Simulation summary

Within RPBE//r2SCAN+rVV10, the etch step HCl(g) → Cl (held as an anion, near the surface but with no covalent bond to it) + H (on 1 O) (HCl splitting its H-Cl bond, starting over Ga and O) on amorphous InGaZnO4 with 6.9 OH per nm² (1.16 nm² cell) (remark: not checked against measurements; one patch of a glass that a learned potential made; the surface is metastable, as it has a lower form) is found to have a reaction energy from the separated reactants to the product of -0.37 eV.
The reaction O-H* + HfCl4 → O-HfCl3* + HCl (first ligand exchange) on AlN(10-10) with adsorbed OH (one per top Al) and H (one per top N) (slab model with a 0.93 nm² lateral cell) was studied in rev-vdW-DF2//r2SCAN+rVV10 (remark: not checked against measurements; other bonds change too), where its energy of reaction between isolated reactants and isolated products equals -0.93 eV.